Relaxed structures from a DFT study of interstitial C at the Si core of the basal 90° Shockley partial in SiC (P63mc)

They can include metastable forms and reference structures, such as a clean host or a free molecule. Learned potentials proposed many of the starting structures, and made any amorphous part.

The defect in the dipole's cell (C449Si448, charge +2), relaxed in r2SCAN:
897
Lattice="19.5304 -20.1947 -1.4829 17.7455 20.1947 1.5496 0 0 12.3107" pbc="T T T"
C 7.012 -2.979 -0.084
Si 5.335 -2.253 -0.101
C 19.099 -17.97 -0.019
Si 20.903 -17.345 -0.026
C 20.982 -15.452 -0.004
C 15.681 -15.427 0.005
Si 17.462 -14.8 0.004
Si 22.777 -14.828 -0.001
C 17.496 -12.909 0.019
C 22.813 -12.922 0.022
Si 15.735 -12.275 0.022
Si 21.041 -12.287 0.022
Si 26.388 -12.319 0.043
C 10.428 -10.418 0.029
C 15.734 -10.398 0.037
C 21.05 -10.392 0.038
C 26.397 -10.398 0.047
Si 13.962 -9.777 0.037
Si 19.271 -9.761 0.04
Si 24.616 -9.753 0.043
C 8.648 -7.951 0.006
C 29.97 -7.824 0.05
Si 10.42 -7.354 0.039
C 31.803 -5.304 0.039
Si 6.935 -4.851 -0.032
Si 28.161 -4.604 0.019
C 33.717 -2.803 0.012
C 28.136 -2.615 -0.016
Si 31.952 -2.139 -0.006
C 13.941 -7.901 0.052
C 19.249 -7.864 0.056
C 24.611 -7.834 0.054
Si 15.695 -7.258 0.059
Si 21.019 -7.233 0.057
Si 26.392 -7.191 0.053
C 10.412 -5.507 0.061
C 15.645 -5.375 0.079
C 20.966 -5.34 0.072
C 26.373 -5.264 0.058
Si 12.139 -4.817 0.082
Si 17.391 -4.727 0.08
Si 22.732 -4.699 0.071
C 12.085 -2.933 0.127
C 17.28 -2.834 0.098
C 22.617 -2.802 0.086
Si 15.481 -2.218 0.113
Si 20.784 -2.187 0.09
Si 26.183 -2.102 0.069
C 15.258 -0.333 0.139
C 20.566 -0.304 0.099
C 25.76 -0.25 0.144
Si 18.76 0.324 0.104
Si 23.986 0.368 0.112
Si 10.321 -2.407 0.154
Si 13.428 0.279 0.19
C 9.898 -0.574 0.45
C 8.311 -0.558 1.101
C 29.492 -0.11 1.185
Si 7.892 -2.391 1.441
C 2.933 -0.318 1.42
Si 4.763 0.293 1.369
C 4.939 2.184 1.433
Si 6.78 2.767 1.439
Si 18.249 -17.33 1.523
C 23.657 -15.472 1.533
C 18.325 -15.441 1.539
Si 14.832 -14.775 1.548
Si 20.112 -14.811 1.539
Si 7.766 -7.348 1.538
C 7.78 -5.494 1.521
C 4.438 -2.875 1.45
Si 2.716 -2.213 1.456
Si 29.1 -2.171 1.524
Si 34.668 -2.185 1.54
C 34.87 -0.29 1.515
Si 36.686 0.335 1.517
Si 31.373 0.413 1.5
C 31.554 2.283 1.543
Si 33.355 2.886 1.541
C 6.82 4.676 1.493
C 12.205 9.778 1.549
Si 10.429 10.432 1.541
C 15.8 12.311 1.533
C 21.1 12.284 1.535
Si 17.586 12.931 1.53
Si 22.872 12.888 1.535
Si 12.239 12.973 1.533
C 17.644 14.825 1.511
C 22.909 14.764 1.513
Si 14.097 15.488 1.512
Si 19.437 15.452 1.505
C 19.554 17.349 1.476
Si 17.813 17.995 1.482
C 14.853 -12.897 1.56
C 20.149 -12.913 1.558
C 25.487 -12.946 1.575
Si 13.09 -12.269 1.561
Si 18.383 -12.282 1.561
Si 23.712 -12.298 1.566
C 13.086 -10.407 1.572
C 18.387 -10.394 1.576
C 23.724 -10.391 1.579
Si 11.312 -9.803 1.57
Si 16.613 -9.764 1.579
Si 21.94 -9.757 1.58
Si 27.289 -9.754 1.589
C 11.302 -7.944 1.578
C 16.587 -7.876 1.595
C 21.926 -7.852 1.593
C 27.292 -7.82 1.592
Si 13.053 -7.296 1.593
Si 18.35 -7.243 1.597
Si 23.702 -7.216 1.595
Si 29.075 -7.183 1.586
C 13.019 -5.424 1.617
C 18.295 -5.355 1.615
C 23.662 -5.312 1.608
C 29.078 -5.23 1.576
Si 9.542 -4.916 1.601
Si 14.752 -4.751 1.623
Si 20.052 -4.715 1.615
Si 25.437 -4.658 1.607
Si 30.906 -4.66 1.57
C 19.936 -2.82 1.631
C 25.345 -2.752 1.626
C 30.949 -2.706 1.551
Si 18.124 -2.201 1.638
Si 23.468 -2.161 1.628
Si 21.395 0.34 1.64
Si 26.528 0.457 1.647
C 10.511 2.085 1.645
C 15.937 2.202 1.639
C 21.241 2.23 1.62
C 26.447 2.328 1.609
Si 12.304 2.768 1.642
Si 17.697 2.838 1.625
Si 22.971 2.884 1.613
Si 28.173 2.968 1.558
C 12.237 4.672 1.599
C 17.613 4.727 1.601
C 22.917 4.763 1.595
C 28.182 4.826 1.567
Si 8.627 5.285 1.559
Si 14.019 5.331 1.596
Si 19.375 5.367 1.595
Si 24.656 5.438 1.586
Si 29.946 5.442 1.56
C 8.635 7.218 1.552
C 13.991 7.24 1.574
C 19.338 7.259 1.577
C 24.641 7.302 1.576
C 29.951 7.309 1.572
Si 12.203 7.861 1.566
Si 17.556 7.88 1.573
Si 22.865 7.899 1.574
Si 28.18 7.923 1.572
C 17.55 9.772 1.555
C 22.856 9.767 1.561
Si 15.776 10.406 1.55
Si 21.087 10.399 1.554
Si 26.397 10.383 1.567
C 9.558 -3.087 1.665
C 14.653 -2.859 1.651
Si 12.868 -2.259 1.675
C 17.923 -0.316 1.651
C 23.189 -0.282 1.652
Si 16.105 0.31 1.67
C 12.579 -0.377 1.757
Si 10.706 0.186 1.889
C 28.348 0.005 1.961
Si 7.495 0.207 2.748
C 5.621 -0.36 2.879
Si 6.935 -4.851 3.045
C 7.012 -2.979 2.994
Si 5.335 -2.253 2.976
C 32.218 -0.26 3.026
Si 2.078 0.321 2.967
Si 34.044 0.353 3.049
C 7.686 2.105 2.968
C 2.241 2.213 2.99
Si 4.058 2.826 2.98
Si 5.931 5.33 3.034
C 20.29 14.808 3.048
Si 22.072 15.423 3.043
Si 16.781 15.465 3.046
C 16.89 17.365 3.024
C 19.104 -17.97 3.057
Si 20.907 -17.344 3.051
C 20.983 -15.451 3.073
C 15.688 -15.424 3.083
Si 17.467 -14.798 3.082
Si 22.778 -14.827 3.076
C 17.497 -12.908 3.097
C 22.814 -12.922 3.1
Si 15.736 -12.274 3.1
Si 21.042 -12.287 3.1
Si 26.388 -12.319 3.121
C 10.427 -10.414 3.105
C 15.734 -10.398 3.115
C 21.051 -10.391 3.116
C 26.398 -10.398 3.125
Si 13.962 -9.776 3.115
Si 19.271 -9.76 3.118
Si 24.617 -9.753 3.121
C 8.647 -7.95 3.083
C 13.94 -7.9 3.13
C 19.25 -7.863 3.133
C 24.613 -7.832 3.132
C 29.972 -7.826 3.124
Si 10.419 -7.354 3.116
Si 15.695 -7.258 3.136
Si 21.02 -7.232 3.135
Si 26.394 -7.19 3.134
C 10.412 -5.507 3.139
C 26.378 -5.259 3.142
C 31.807 -5.309 3.103
Si 28.169 -4.61 3.128
C 33.725 -2.808 3.081
C 28.158 -2.605 3.127
Si 31.963 -2.149 3.086
C 34.199 2.24 3.074
Si 9.546 2.691 3.137
Si 30.763 2.946 3.104
Si 25.556 2.976 3.137
C 9.528 4.626 3.115
C 14.935 4.71 3.141
C 20.275 4.738 3.138
C 25.545 4.829 3.117
C 30.805 4.81 3.103
Si 11.32 5.295 3.128
Si 16.707 5.354 3.135
Si 22.025 5.386 3.132
Si 27.298 5.466 3.102
C 11.31 7.22 3.107
C 16.67 7.253 3.115
C 21.995 7.269 3.116
C 27.295 7.322 3.108
Si 9.53 7.861 3.091
Si 14.883 7.872 3.11
Si 20.217 7.886 3.113
Si 25.518 7.916 3.112
C 9.535 9.788 3.08
C 14.881 9.773 3.091
C 20.207 9.768 3.096
C 25.511 9.773 3.106
Si 13.105 10.413 3.085
Si 18.437 10.404 3.09
Si 23.736 10.388 3.097
C 13.125 12.33 3.07
C 18.458 12.3 3.071
C 23.739 12.26 3.079
Si 14.921 12.943 3.067
Si 20.235 12.919 3.069
C 14.973 14.844 3.051
C 15.644 -5.375 3.157
C 20.969 -5.338 3.15
Si 12.139 -4.817 3.159
Si 17.391 -4.727 3.158
Si 22.735 -4.695 3.153
C 12.084 -2.933 3.205
C 17.278 -2.835 3.176
C 22.625 -2.797 3.174
Si 10.321 -2.407 3.232
Si 15.48 -2.218 3.192
Si 20.79 -2.187 3.173
Si 26.198 -2.086 3.17
C 15.257 -0.334 3.218
C 20.583 -0.303 3.19
C 25.804 -0.219 3.203
Si 18.768 0.324 3.189
Si 24.013 0.376 3.181
C 13.245 2.171 3.193
C 18.605 2.216 3.168
C 23.859 2.263 3.151
C 28.989 2.41 3.158
Si 15.018 2.818 3.174
Si 20.351 2.854 3.159
Si 13.427 0.279 3.268
C 9.898 -0.574 3.528
Si 28.65 0.661 3.62
C 8.31 -0.558 4.178
Si 4.762 0.293 4.446
C 4.438 -2.875 4.527
Si 7.891 -2.391 4.519
Si 2.716 -2.214 4.533
C 2.932 -0.318 4.497
C 4.939 2.184 4.511
Si 6.78 2.767 4.516
C 18.007 19.891 4.534
Si 18.259 -17.329 4.602
C 23.657 -15.471 4.611
C 18.33 -15.44 4.617
Si 14.836 -14.774 4.625
Si 20.115 -14.81 4.616
C 14.853 -12.896 4.638
C 20.151 -12.912 4.635
Si 13.091 -12.263 4.641
Si 18.384 -12.281 4.638
Si 23.712 -12.297 4.644
Si 11.312 -9.801 4.648
Si 7.766 -7.347 4.616
C 7.779 -5.493 4.599
C 31.019 -2.776 4.633
Si 34.676 -2.188 4.617
Si 29.242 -2.103 4.649
C 34.884 -0.292 4.589
Si 36.694 0.334 4.592
Si 31.514 0.386 4.601
C 31.596 2.271 4.628
Si 33.378 2.89 4.622
C 6.82 4.676 4.571
Si 8.627 5.285 4.636
Si 29.946 5.465 4.64
C 8.635 7.219 4.63
Si 12.204 7.861 4.644
Si 28.177 7.929 4.65
C 12.206 9.778 4.626
C 17.55 9.772 4.632
C 22.856 9.768 4.638
Si 10.429 10.431 4.618
Si 15.776 10.406 4.627
Si 21.087 10.399 4.631
Si 26.395 10.385 4.644
C 15.799 12.31 4.608
C 21.099 12.284 4.612
Si 17.586 12.931 4.606
Si 22.871 12.889 4.613
Si 12.241 12.97 4.603
C 17.644 14.825 4.587
C 22.909 14.765 4.59
Si 14.101 15.484 4.586
Si 19.437 15.452 4.581
C 19.554 17.35 4.552
Si 17.814 17.995 4.556
C 25.488 -12.946 4.652
C 13.087 -10.403 4.651
C 18.387 -10.394 4.654
C 23.724 -10.39 4.657
Si 16.613 -9.763 4.656
Si 21.941 -9.756 4.657
Si 27.29 -9.755 4.667
C 11.301 -7.943 4.656
C 16.587 -7.875 4.672
C 21.928 -7.85 4.671
C 27.296 -7.822 4.669
Si 13.053 -7.295 4.67
Si 18.35 -7.243 4.675
Si 23.705 -7.213 4.674
Si 29.081 -7.188 4.665
C 13.019 -5.424 4.694
C 18.295 -5.355 4.692
C 23.668 -5.308 4.687
C 29.098 -5.245 4.657
Si 9.542 -4.916 4.679
Si 14.751 -4.751 4.7
Si 20.052 -4.715 4.693
Si 30.935 -4.679 4.651
Si 25.445 -4.65 4.691
C 9.558 -3.087 4.742
C 14.652 -2.859 4.729
C 19.935 -2.821 4.709
C 25.365 -2.738 4.717
Si 18.123 -2.202 4.716
Si 23.491 -2.158 4.715
C 17.923 -0.317 4.728
C 23.262 -0.273 4.747
C 29.771 -0.253 4.664
Si 16.105 0.309 4.747
Si 21.428 0.343 4.728
Si 26.586 0.611 4.698
C 10.51 2.085 4.723
C 15.938 2.202 4.717
C 21.253 2.231 4.7
C 26.392 2.447 4.699
Si 12.303 2.768 4.719
Si 17.698 2.839 4.703
Si 22.982 2.885 4.693
Si 28.124 3.085 4.665
C 12.237 4.672 4.677
C 17.614 4.727 4.678
C 22.922 4.763 4.674
C 28.171 4.901 4.659
Si 14.019 5.331 4.674
Si 19.376 5.368 4.673
Si 24.66 5.437 4.665
C 13.991 7.24 4.652
C 19.339 7.259 4.654
C 24.644 7.302 4.653
C 29.953 7.325 4.65
Si 17.557 7.88 4.65
Si 22.866 7.898 4.652
Si 12.867 -2.26 4.753
C 12.578 -0.377 4.834
Si 10.705 0.186 4.966
Si 7.494 0.207 5.826
C 5.62 -0.359 5.957
Si 2.08 0.321 6.045
C 7.686 2.105 6.045
C 19.11 -17.969 6.138
Si 20.909 -17.344 6.131
Si 6.935 -4.851 6.123
C 7.012 -2.978 6.071
Si 5.334 -2.253 6.054
C 32.304 -0.272 6.133
Si 34.086 0.348 6.145
Si 29.085 0.567 6.117
C 2.243 2.213 6.068
Si 4.059 2.826 6.058
Si 5.931 5.331 6.112
C 13.125 12.331 6.145
C 18.457 12.3 6.148
Si 14.922 12.941 6.144
Si 20.234 12.919 6.147
C 14.975 14.841 6.126
C 20.289 14.808 6.125
Si 22.072 15.423 6.12
Si 16.782 15.463 6.123
C 16.896 17.362 6.1
C 20.985 -15.45 6.151
C 15.69 -15.424 6.158
Si 17.468 -14.797 6.158
Si 22.779 -14.827 6.154
C 17.498 -12.907 6.174
C 22.814 -12.921 6.177
Si 15.737 -12.273 6.178
Si 21.042 -12.286 6.178
Si 26.389 -12.319 6.198
C 10.428 -10.409 6.186
C 15.734 -10.397 6.192
C 21.051 -10.39 6.193
C 26.398 -10.398 6.202
Si 13.962 -9.775 6.194
Si 19.272 -9.76 6.196
Si 24.618 -9.752 6.199
C 8.647 -7.949 6.162
C 13.94 -7.899 6.208
C 19.25 -7.863 6.211
C 24.616 -7.831 6.209
C 29.975 -7.83 6.205
Si 10.419 -7.354 6.194
Si 15.695 -7.257 6.214
Si 21.021 -7.232 6.213
Si 26.398 -7.187 6.211
C 10.412 -5.507 6.217
C 15.644 -5.375 6.235
C 20.969 -5.339 6.227
C 26.389 -5.259 6.218
C 31.819 -5.324 6.19
Si 12.139 -4.817 6.237
Si 17.39 -4.728 6.235
Si 22.735 -4.695 6.228
Si 28.188 -4.603 6.198
C 22.625 -2.798 6.245
C 33.751 -2.819 6.165
C 28.2 -2.627 6.178
Si 20.792 -2.189 6.247
Si 31.997 -2.164 6.165
Si 26.282 -2.082 6.241
C 18.607 2.216 6.243
C 34.217 2.239 6.155
C 23.868 2.271 6.242
C 28.976 2.381 6.177
Si 9.545 2.691 6.215
Si 20.354 2.855 6.236
Si 25.551 3.002 6.246
Si 30.786 2.953 6.166
C 9.528 4.626 6.193
C 14.935 4.71 6.218
C 20.276 4.739 6.214
C 30.802 4.813 6.175
C 25.541 4.851 6.216
Si 11.32 5.295 6.206
Si 16.707 5.354 6.213
Si 22.026 5.387 6.211
Si 27.287 5.497 6.197
C 11.31 7.22 6.184
C 16.671 7.253 6.192
C 21.996 7.27 6.194
C 27.291 7.344 6.192
Si 9.53 7.861 6.169
Si 14.884 7.872 6.187
Si 20.217 7.886 6.19
Si 25.513 7.924 6.192
C 9.536 9.787 6.157
C 14.881 9.773 6.169
C 20.207 9.769 6.173
C 25.508 9.779 6.184
Si 13.105 10.413 6.162
Si 18.437 10.404 6.168
Si 23.734 10.391 6.175
C 23.738 12.262 6.157
C 12.084 -2.933 6.282
C 17.277 -2.836 6.253
Si 10.32 -2.407 6.309
Si 15.479 -2.219 6.269
C 15.255 -0.334 6.295
C 20.589 -0.304 6.258
C 26.053 -0.183 6.322
Si 13.426 0.279 6.346
Si 18.771 0.324 6.261
Si 24.105 0.4 6.279
C 13.245 2.171 6.27
Si 15.018 2.818 6.251
C 9.897 -0.574 6.605
C 8.31 -0.558 7.256
Si 4.762 0.293 7.525
C 4.437 -2.875 7.606
Si 7.891 -2.391 7.597
Si 2.715 -2.213 7.612
C 2.931 -0.318 7.577
C 29.69 -0.223 7.593
C 4.938 2.184 7.589
Si 6.78 2.767 7.594
C 6.82 4.676 7.649
C 19.556 17.349 7.63
Si 17.816 17.994 7.635
C 18.01 19.891 7.613
Si 18.255 -17.329 7.679
C 23.657 -15.471 7.689
C 18.329 -15.44 7.694
Si 14.837 -14.77 7.7
Si 20.114 -14.81 7.694
C 14.856 -12.893 7.714
C 20.15 -12.913 7.713
C 25.488 -12.946 7.73
Si 13.092 -12.266 7.718
Si 18.384 -12.281 7.716
Si 23.712 -12.297 7.721
C 13.087 -10.404 7.729
C 18.387 -10.394 7.731
C 23.724 -10.39 7.734
Si 11.312 -9.802 7.728
Si 16.613 -9.764 7.734
Si 21.942 -9.756 7.735
Si 27.291 -9.754 7.744
C 11.301 -7.943 7.735
C 16.587 -7.875 7.75
C 21.929 -7.85 7.749
C 27.297 -7.822 7.747
Si 7.766 -7.347 7.694
Si 13.053 -7.295 7.749
Si 29.082 -7.186 7.743
C 7.779 -5.493 7.677
C 29.1 -5.246 7.735
Si 30.935 -4.676 7.727
C 31.016 -2.77 7.707
Si 34.687 -2.19 7.701
Si 29.232 -2.09 7.693
C 34.908 -0.295 7.683
Si 36.705 0.334 7.678
Si 31.492 0.387 7.653
C 31.594 2.274 7.691
Si 33.378 2.889 7.694
Si 28.147 3.047 7.736
C 28.174 4.881 7.717
Si 8.627 5.285 7.714
Si 19.376 5.368 7.75
Si 29.945 5.464 7.719
C 8.636 7.218 7.707
C 13.992 7.239 7.729
C 19.339 7.259 7.731
C 24.639 7.31 7.735
C 29.952 7.325 7.726
Si 12.204 7.861 7.721
Si 17.557 7.88 7.728
Si 22.864 7.902 7.731
Si 28.178 7.935 7.731
C 12.207 9.777 7.704
C 17.55 9.772 7.71
C 22.854 9.77 7.716
Si 10.43 10.43 7.696
Si 15.776 10.406 7.705
Si 21.086 10.4 7.71
Si 26.395 10.386 7.723
C 15.799 12.31 7.686
C 21.098 12.285 7.69
Si 17.585 12.93 7.684
Si 22.87 12.89 7.691
Si 12.245 12.964 7.686
C 17.644 14.824 7.665
C 22.908 14.765 7.668
Si 14.11 15.476 7.667
Si 19.438 15.451 7.659
Si 18.35 -7.243 7.753
Si 23.706 -7.212 7.75
C 13.019 -5.424 7.772
C 18.294 -5.356 7.769
C 23.67 -5.307 7.761
Si 9.542 -4.916 7.757
Si 14.751 -4.751 7.778
Si 20.051 -4.715 7.769
Si 25.448 -4.647 7.758
C 9.558 -3.086 7.82
C 14.652 -2.859 7.806
C 19.934 -2.822 7.782
C 25.371 -2.732 7.767
Si 12.867 -2.26 7.83
Si 18.122 -2.202 7.791
Si 23.497 -2.16 7.777
C 17.922 -0.317 7.8
C 23.272 -0.276 7.797
Si 16.105 0.309 7.822
Si 21.433 0.343 7.788
C 10.51 2.085 7.801
C 15.938 2.202 7.793
C 21.25 2.231 7.777
C 26.422 2.406 7.783
Si 12.303 2.768 7.797
Si 17.698 2.839 7.779
Si 22.978 2.884 7.779
C 12.237 4.672 7.754
C 17.614 4.727 7.755
C 22.919 4.764 7.754
Si 14.019 5.331 7.752
Si 24.653 5.448 7.751
C 12.578 -0.377 7.912
Si 10.705 0.186 8.044
Si 26.662 0.572 7.992
Si 7.494 0.207 8.903
C 5.62 -0.359 9.035
Si 28.839 0.568 9.005
C 7.012 -2.978 9.149
Si 5.335 -2.253 9.132
Si 2.079 0.321 9.128
C 7.686 2.105 9.123
C 2.242 2.213 9.148
Si 4.059 2.826 9.137
C 19.1 -17.97 9.217
Si 20.904 -17.345 9.209
C 20.982 -15.451 9.229
C 15.687 -15.425 9.235
Si 17.465 -14.799 9.236
Si 22.777 -14.828 9.232
C 8.648 -7.95 9.239
Si 6.935 -4.851 9.201
C 33.744 -2.816 9.242
C 28.17 -2.612 9.236
Si 31.985 -2.161 9.235
C 32.274 -0.272 9.192
Si 34.068 0.35 9.213
C 34.212 2.239 9.229
C 29.013 2.408 9.229
Si 30.774 2.957 9.233
C 30.813 4.821 9.247
Si 5.931 5.331 9.19
Si 9.531 7.861 9.247
C 9.537 9.786 9.235
C 14.882 9.772 9.247
Si 13.106 10.412 9.241
Si 18.437 10.404 9.246
C 13.127 12.326 9.227
C 18.456 12.3 9.227
C 23.738 12.261 9.235
Si 14.923 12.939 9.224
Si 20.234 12.919 9.225
C 14.979 14.838 9.209
C 20.289 14.808 9.203
Si 22.071 15.423 9.199
Si 16.785 15.462 9.203
C 16.903 17.36 9.182
C 17.498 -12.908 9.252
C 22.813 -12.922 9.255
Si 15.737 -12.273 9.256
Si 21.041 -12.287 9.255
Si 26.388 -12.319 9.276
C 10.427 -10.416 9.264
C 15.735 -10.397 9.27
C 21.051 -10.391 9.27
C 26.398 -10.398 9.28
Si 13.962 -9.777 9.272
Si 19.271 -9.76 9.273
Si 24.618 -9.752 9.276
C 13.94 -7.901 9.286
C 19.249 -7.864 9.288
C 24.614 -7.832 9.287
C 29.974 -7.83 9.283
Si 10.42 -7.354 9.272
Si 15.695 -7.258 9.292
Si 21.02 -7.233 9.29
Si 26.396 -7.187 9.286
C 10.412 -5.507 9.294
C 15.644 -5.375 9.312
C 20.968 -5.339 9.303
C 26.382 -5.259 9.291
C 31.815 -5.32 9.27
Si 12.139 -4.817 9.315
Si 17.39 -4.728 9.312
Si 22.734 -4.696 9.301
Si 28.177 -4.594 9.264
C 17.278 -2.835 9.33
C 22.624 -2.798 9.311
Si 15.48 -2.219 9.346
Si 20.79 -2.188 9.318
Si 26.222 -2.085 9.321
C 20.585 -0.303 9.322
Si 18.769 0.324 9.332
C 13.245 2.171 9.347
C 18.604 2.215 9.32
C 23.86 2.262 9.32
Si 9.545 2.691 9.292
Si 15.017 2.818 9.328
Si 20.35 2.854 9.313
Si 25.551 2.988 9.314
C 9.528 4.626 9.271
C 14.935 4.71 9.296
C 20.274 4.738 9.292
C 25.54 4.841 9.288
Si 11.32 5.295 9.284
Si 16.707 5.354 9.29
Si 22.024 5.387 9.289
Si 27.292 5.481 9.265
C 11.311 7.22 9.262
C 16.671 7.252 9.27
C 21.994 7.27 9.272
C 27.292 7.333 9.267
Si 14.884 7.871 9.265
Si 20.216 7.886 9.268
Si 25.515 7.921 9.272
C 20.206 9.769 9.251
C 25.509 9.777 9.263
Si 23.735 10.39 9.253
C 12.084 -2.933 9.36
Si 10.321 -2.407 9.387
C 15.256 -0.334 9.371
C 25.836 -0.226 9.44
Si 13.427 0.279 9.423
Si 24.039 0.374 9.369
C 9.898 -0.574 9.683
C 8.31 -0.558 10.334
C 29.645 -0.216 10.5
Si 4.763 0.293 10.603
C 4.438 -2.875 10.684
Si 7.891 -2.391 10.675
Si 2.716 -2.213 10.691
Si 29.211 -2.066 10.728
C 2.933 -0.318 10.656
Si 31.423 0.392 10.689
C 4.939 2.184 10.667
Si 6.78 2.767 10.672
C 6.82 4.676 10.727
C 17.644 14.824 10.746
C 22.908 14.764 10.746
Si 14.106 15.478 10.745
Si 19.438 15.452 10.739
C 19.556 17.349 10.71
Si 17.816 17.995 10.717
C 18.011 19.891 10.701
Si 18.244 -17.331 10.758
C 23.656 -15.472 10.767
C 18.324 -15.442 10.772
Si 14.832 -14.776 10.776
Si 20.111 -14.812 10.772
C 14.854 -12.897 10.792
C 20.149 -12.914 10.79
C 25.487 -12.946 10.808
Si 13.09 -12.271 10.796
Si 18.383 -12.282 10.794
Si 23.712 -12.298 10.799
C 13.086 -10.408 10.807
C 18.387 -10.395 10.809
C 23.724 -10.391 10.812
Si 11.312 -9.804 10.804
Si 16.613 -9.764 10.812
Si 21.94 -9.757 10.812
Si 27.29 -9.754 10.821
C 11.302 -7.945 10.812
C 16.587 -7.876 10.828
C 21.925 -7.853 10.826
C 27.294 -7.821 10.824
Si 7.767 -7.348 10.772
Si 13.053 -7.296 10.826
Si 18.35 -7.243 10.83
Si 23.701 -7.217 10.827
Si 29.078 -7.183 10.817
C 7.78 -5.494 10.755
C 13.019 -5.424 10.85
C 18.295 -5.355 10.847
C 23.66 -5.315 10.838
C 29.09 -5.242 10.806
Si 9.542 -4.916 10.834
Si 20.051 -4.715 10.846
Si 25.434 -4.661 10.832
Si 30.923 -4.667 10.801
C 25.338 -2.761 10.844
C 30.995 -2.76 10.779
Si 34.671 -2.186 10.779
C 34.873 -0.291 10.764
Si 36.688 0.334 10.758
C 31.588 2.274 10.758
C 26.421 2.394 10.843
Si 33.366 2.887 10.767
Si 28.154 3.039 10.774
C 12.237 4.672 10.832
C 17.613 4.726 10.833
C 22.918 4.763 10.831
C 28.176 4.874 10.792
Si 8.627 5.285 10.792
Si 14.02 5.33 10.829
Si 19.374 5.367 10.828
Si 24.658 5.435 10.828
Si 29.948 5.457 10.791
C 8.636 7.218 10.785
C 13.992 7.239 10.807
C 19.338 7.259 10.809
C 24.642 7.301 10.814
C 29.953 7.32 10.803
Si 12.204 7.861 10.8
Si 17.556 7.88 10.806
Si 22.866 7.898 10.809
Si 28.178 7.925 10.809
C 12.207 9.778 10.783
C 17.549 9.772 10.788
C 22.856 9.767 10.794
Si 10.43 10.431 10.774
Si 15.776 10.406 10.784
Si 21.087 10.399 10.787
Si 26.396 10.384 10.801
C 15.799 12.31 10.767
C 21.099 12.284 10.768
Si 17.585 12.93 10.764
Si 22.871 12.889 10.769
Si 12.244 12.967 10.764
Si 14.752 -4.751 10.856
C 9.558 -3.087 10.898
C 14.653 -2.859 10.884
C 19.936 -2.82 10.858
Si 12.868 -2.259 10.908
Si 18.123 -2.201 10.868
Si 23.47 -2.162 10.855
C 17.923 -0.316 10.876
C 23.193 -0.283 10.88
Si 16.105 0.309 10.899
Si 21.398 0.34 10.869
C 10.511 2.085 10.878
C 15.937 2.202 10.871
C 21.243 2.23 10.855
Si 12.304 2.768 10.874
Si 17.696 2.838 10.857
Si 22.974 2.883 10.852
C 12.579 -0.377 10.99
Si 26.577 0.546 11.009
Si 10.706 0.186 11.122
Si 28.798 0.556 11.883
Si 7.495 0.207 11.981
C 5.622 -0.36 12.113
Si 2.078 0.321 12.203
C 7.686 2.105 12.201
C 2.24 2.213 12.225
Si 4.058 2.826 12.214
C 32.184 -0.251 12.275
Si 34.02 0.354 12.294
C 34.192 2.24 12.31
C 29.005 2.372 12.285
Si 30.763 2.944 12.297
C 9.528 4.626 12.349
C 30.807 4.81 12.324
Si 5.931 5.33 12.267
Si 27.301 5.458 12.346
C 11.31 7.22 12.34
C 16.67 7.252 12.348
C 21.994 7.269 12.349
C 27.296 7.317 12.348
Si 9.53 7.861 12.325
Si 14.883 7.872 12.343
Si 20.216 7.886 12.346
Si 25.519 7.915 12.348
C 9.536 9.787 12.313
C 14.881 9.773 12.325
C 20.206 9.768 12.329
C 25.512 9.772 12.34
Si 13.104 10.414 12.32
Si 18.437 10.404 12.324
Si 23.737 10.388 12.331
C 13.125 12.332 12.308
C 18.457 12.3 12.305
C 23.739 12.259 12.312
Si 14.921 12.943 12.304
Si 20.235 12.919 12.303
C 14.974 14.843 12.289
C 20.29 14.808 12.281
Si 22.072 15.423 12.276
Si 16.781 15.464 12.282
C 16.892 17.364 12.261
C 13.246 2.171 12.425
C 18.6 2.215 12.399
C 23.86 2.259 12.393
Si 9.546 2.691 12.37
Si 15.018 2.818 12.407
Si 20.346 2.855 12.39
Si 25.564 2.964 12.383
C 14.935 4.71 12.374
C 20.272 4.739 12.37
C 25.546 4.821 12.369
Si 11.32 5.295 12.362
Si 16.707 5.354 12.368
Si 22.022 5.387 12.366
C 18.007 19.891 13.774
